{"formula": "a-SiO2 (4.1 OH/nm²)", "case": "reaction [C2H2N3]* + MoO2Cl2 → Cl* + [C2H2N3]MoO2Cl at a full inhibitor layer of 1,2,4-triazole (bound by triazole + OH* → C2H2N3* + H2O; 3.4 per nm²), less one molecule per cell,, 1.45 nm² cell", "xc": "r²SCAN+rVV10", "remark": "not checked against measurements; one patch of a glass that a learned potential made; the slab has a lower form", "transition-state energy relative to the separated reactants [eV]": 0.03, "energy barrier with respect to the adsorbed state [eV]": 1.12, "energy of the separated products relative to the separated reactants [eV]": 0.46}